## CuCl2(001) slab, ligand transfer Cl* + Zn(C2H5)2 → C2H5* + ZnCl(C2H5), which hands C2H5 to a top Cu atom (originally bonded to 4 Cl), 1.67 nm² cell
r²SCAN+rVV10 results
remark: a lower magnetic state may exist; the product has a lower form
new carbon–copper bond length in the product: 2.03 Å